DFT results

HSE06@PBE gives the (10-10) surface of wurtzite MgTe (P63mc) (15.8 Å film) a VBM depth below vacuum of 6.27 eV.

HSE06@PBE predicts that a slab model of the (110) surface of InSb (indium antimonide) (about 12 Å thick, with P for the outermost Sb) has a VBM depth below vacuum of 5.02 eV.